crystal  case  theory  remark  result
amorphous InGaZnO4 generated with a cooling rate of 270 K/ps  In atom (bonded to 4 O; 3.58 Å from the defect) at an O vacancy (charge 0; the missing O was bonded to 2 In and 2 Zn; nearest metals In at 1.4 Å, Zn at 2.0 Å, Zn at 2.0 Å, Zn at 3.3 Å and Ga at 3.3 Å)  r2SCAN  such values missed their lab check, which had only other elements; a learned potential made the glass; the structure isn't a minimum in HSE06; includes a lasting rearrangement of the glass  ¹¹⁵In C_Q 140 MHz; η (EFG) 0.85
non-crystalline In–Ga–Zn oxide with [In]:[Ga]:[Zn] = 1:3:6  In atom (neighbours O at 2.06, 2.07, 2.13, 2.28 and 2.62 Å; nearest metal Zn at 3.10 Å; 2.89 Å from the defect) at interstitial H (charge +1; as a hydroxyl; nearest metals Zn at 2.4 Å, Zn at 2.5 Å, Zn at 2.7 Å, Ga at 2.9 Å and In at 2.9 Å)  LAK on r2SCAN geometries  such values missed their lab check, which had only other elements; a learned potential made the glass; the sign means little, as η is near 1  ¹¹⁵In C_Q -355 MHz; η (EFG) 0.90
amorphous In-Ga-Zn oxide (In:Ga:Zn = 3:1:1)  In atom (bonded to 6 O; to 5 O without the defect; 3.78 Å from the defect) at an O vacancy (charge +2; the missing O was bonded to 2 In, 1 Ga and 1 Zn; nearest metals Zn at 2.1 Å, In at 2.4 Å, Ga at 2.5 Å, In at 2.7 Å and Zn at 3.3 Å)  LAK on r2SCAN geometries  such values missed their lab check, which had only other elements; a learned potential made the glass; includes a lasting rearrangement of the glass  ¹¹⁵In C_Q 99 MHz
amorphous In-Zn oxide (In:Zn = 1:1)  In atom (with a share of the trapped electrons; neighbours O at 2.05, 2.18 and 2.22 Å; nearest metal In at 2.95 Å; 3.88 Å from the defect) at interstitial H (charge -1; as a hydroxyl; nearest metals In at 2.6 Å, In at 2.6 Å, Zn at 2.7 Å, In at 2.7 Å and In at 2.9 Å)  r2SCAN  such values missed their lab check, which had only other elements; a learned potential made the glass; it may ionize in a larger cell; metals trap two of the electrons, and in HSE06 such forms are almost never as stable as charge +1  ¹¹⁵In C_Q 242 MHz; η (EFG) 0.61
amorphous In-Ga-Zn oxide (In:Ga:Zn = 2:1:1)  In atom (bonded to 5 O at 2.06 to 2.19 Å), defect-free, quenched sample 2  r2SCAN with semicore states  such values missed their lab check, which had only other elements; a learned potential made the glass  ¹¹⁵In C_Q -185 MHz
non-crystalline In–Ga–Zn oxide with [In]:[Ga]:[Zn] = 2:1:2  In atom (bonded to 5 O; 2.79 Å from the defect) at an O vacancy (charge +2; the missing O was bonded to 2 In and 2 Zn; nearest metals In at 2.4 Å, Zn at 2.7 Å, In at 2.8 Å, Zn at 3.2 Å and In at 3.6 Å)  LAK on r2SCAN geometries  such values missed their lab check, which had only other elements; a learned potential made the glass; includes a lasting rearrangement of the glass  ¹¹⁵In C_Q 259 MHz
a-In-Zn-O (cation ratio In:Zn = 1:5)  In atom (bonded to 5 O; 3.12 Å from the defect) at interstitial H (charge +1; as a hydroxyl; nearest metals Zn at 2.4 Å, Zn at 2.5 Å, Zn at 2.6 Å, Zn at 2.6 Å and Zn at 2.7 Å)  HSE06 on r2SCAN geometries  such values missed their lab check, which had only other elements; a learned potential made the glass; includes a lasting rearrangement of the glass  ¹¹⁵In C_Q -117 MHz
non-crystalline In–Ga–Zn oxide with [In]:[Ga]:[Zn] = 3:1:2  In atom (bonded to 5 O; 3.55 Å from the defect) at interstitial H (charge +1; as a hydroxyl; nearest metals Zn at 2.3 Å, Zn at 2.3 Å, In at 2.6 Å, In at 2.9 Å and In at 3.0 Å)  HSE06 on r2SCAN geometries  such values missed their lab check, which had only other elements; a learned potential made the glass; the sign means little, as η is near 1  ¹¹⁵In C_Q 295 MHz
amorphous In-Ga oxide (In:Ga = 3:1)  In atom (bonded to 6 O; 3.68 Å from the defect) at interstitial H (charge -1; as H on metal; nearest metals In at 1.8 Å, In at 2.0 Å, Ga at 2.4 Å, In at 2.9 Å and In at 3.5 Å)  HSE06 on r2SCAN geometries  such values missed their lab check, which had only other elements; a learned potential made the glass; usually not the lowest form at this charge; includes a lasting rearrangement of the glass  ¹¹⁵In C_Q 120 MHz
non-crystalline In–Ga–Zn oxide with [In]:[Ga]:[Zn] = 1:3:2  In atom (bonded to 5 O at 2.08 to 2.21 Å), non-defective cell, melt-quench realization 7  r2SCAN with semicore states  such values missed their lab check, which had only other elements; a learned potential made the glass  ¹¹⁵In C_Q 279 MHz
amorphous In-Ga-Zn oxide (In:Ga:Zn = 4:1:1)  In atom (bonded to 6 O; 3.81 Å from the defect) at an O vacancy (charge 0; the missing O was bonded to 2 In, 1 Ga and 1 Zn; nearest metals Ga at 1.3 Å, In at 2.0 Å, In at 2.4 Å, Zn at 2.5 Å and In at 3.5 Å)  HSE06 on r2SCAN geometries  such values missed their lab check, which had only other elements; a learned potential made the glass  ¹¹⁵In C_Q 262 MHz
non-crystalline In–Ga–Zn oxide with [In]:[Ga]:[Zn] = 2:2:1  In atom (neighbours O at 2.13, 2.21, 2.23, 2.26 and 2.31 Å; H at 1.82 Å; nearest metal In at 3.06 Å; 1.82 Å from the defect) at interstitial H (charge -1; as H on metal; nearest metals In at 1.8 Å, In at 2.1 Å, Ga at 3.3 Å, Zn at 3.4 Å and In at 3.6 Å)  HSE06 on r2SCAN geometries  such values missed their lab check, which had only other elements; a learned potential made the glass; usually not the lowest form at this charge  ¹¹⁵In C_Q -213 MHz; η (EFG) 0.48
non-crystalline In–Ga–Zn oxide with [In]:[Ga]:[Zn] = 4:2:3  In atom (bonded to 4 O at 2.01 to 2.07 Å), non-defective cell, melt-quench realization 3  r2SCAN with semicore states  such values missed their lab check, which had only other elements; a learned potential made the glass  ¹¹⁵In C_Q 205 MHz
amorphous In-Ga oxide (In:Ga = 2:1)  In atom (bonded to 6 O at 2.10 to 2.42 Å), defect-free, quenched sample 1  r2SCAN with semicore states  such values missed their lab check, which had only other elements; a learned potential made the glass  ¹¹⁵In C_Q 262 MHz
non-crystalline In–Ga–Zn oxide with [In]:[Ga]:[Zn] = 1:4:1  In atom (neighbours O at 2.03, 2.09, 2.13, 2.19 and 2.30 Å; nearest metal Ga at 2.83 Å; 2.17 Å from the defect) at an O vacancy (charge +2; the missing O was bonded to 1 In and 2 Ga; nearest metals In at 2.2 Å, Ga at 2.7 Å, Ga at 2.8 Å, In at 3.3 Å and Ga at 3.5 Å)  LAK on r2SCAN geometries  such values missed their lab check, which had only other elements; a learned potential made the glass  ¹¹⁵In C_Q -303 MHz; η (EFG) 0.60
a-In-Zn-O (cation ratio In:Zn = 2:1)  In atom (bonded to 6 O; 3.48 Å from the defect) at an O vacancy holding one H (charge +1; as H on metal; the missing O was bonded to 4 In; nearest metals In at 2.1 Å, In at 2.2 Å, In at 2.6 Å, In at 3.0 Å and In at 3.5 Å)  r2SCAN  such values missed their lab check, which had only other elements; a learned potential made the glass; the sign means little, as η is near 1  ¹¹⁵In C_Q 185 MHz; η (EFG) 0.92
glassy In2O3  In atom (bonded to 5 O; 3.64 Å from the defect) at an O vacancy (charge +2; the missing O was bonded to 3 In; nearest metals In at 2.5 Å, In at 2.7 Å, In at 2.8 Å, In at 2.9 Å and In at 3.6 Å)  LAK on r2SCAN geometries  such values missed their lab check, which had only other elements; a learned potential made the glass  ¹¹⁵In C_Q 182 MHz
amorphous In-Ga-Zn oxide (In:Ga:Zn = 10:1:1)  In atom (bonded to 6 O at 2.11 to 2.32 Å), defect-free, quenched sample 1  r2SCAN  such values missed their lab check, which had only other elements; a learned potential made the glass  ¹¹⁵In C_Q 178 MHz; η (EFG) 0.80
non-crystalline In–Ga–Zn oxide with [In]:[Ga]:[Zn] = 2:1:3  In atom (bonded to 6 O at 2.12 to 2.31 Å), non-defective cell, melt-quench realization 2  HSE06 on r2SCAN geometries  such values missed their lab check, which had only other elements; a learned potential made the glass; the sign means little, as η is near 1  ¹¹⁵In C_Q 162 MHz
non-crystalline In–Ga–Zn oxide with [In]:[Ga]:[Zn] = 5:1:3  In atom (bonded to 4 O and 1 H; to 6 O without the defect; 1.74 Å from the defect) at interstitial H (charge -1; as H on metal; nearest metals Zn at 1.7 Å, In at 1.7 Å, Zn at 2.5 Å, In at 3.1 Å and In at 3.3 Å)  r2SCAN  such values missed their lab check, which had only other elements; a learned potential made the glass; usually not the lowest form at this charge; the sign means little, as η is near 1  ¹¹⁵In C_Q 306 MHz; η (EFG) 0.94
non-crystalline In–Ga–Zn oxide with [In]:[Ga]:[Zn] = 2:3:1  In atom (bonded to 6 O; 3.97 Å from the defect) at an O vacancy holding one H (charge -1; as H on metal; the missing O was bonded to 2 In, 1 Ga and 1 Zn; nearest metals In at 1.5 Å, In at 1.8 Å, In at 2.6 Å, In at 2.8 Å and Ga at 3.4 Å)  LAK on r2SCAN geometries  such values missed their lab check, which had only other elements; a learned potential made the glass; metals trap two of the electrons, and in HSE06 such forms are almost never as stable as charge +1  ¹¹⁵In C_Q 234 MHz
non-crystalline In–Ga–Zn oxide with [In]:[Ga]:[Zn] = 1:1:4  In atom (bonded to 6 O; 3.75 Å from the defect) at an O vacancy (charge +2; the missing O was bonded to 1 In and 3 Zn; nearest metals Zn at 1.9 Å, Zn at 2.1 Å, In at 2.2 Å, Zn at 2.5 Å and Zn at 3.6 Å)  LAK on r2SCAN geometries  such values missed their lab check, which had only other elements; a learned potential made the glass  ¹¹⁵In C_Q -112 MHz